First-principles data

* Hf2Si2O5N2 glass, reaction Si-N + H2 → Si-H + H-N of one molecule with one Si-N bond, at one 1.74 Å bond picked as typical, with the attacked Si bonded to 1 O and 3 N, and the leaving N to 2 Si and 1 Hf at angles of 91° and 138° to the bond: r2SCAN+rVV10 (remark: a learned potential made the glass; other bonds change too; the attacked bond doesn't fully break) zero-point correction to the transition-state energy (relative to the free gas and the empty glass) 0.13 eV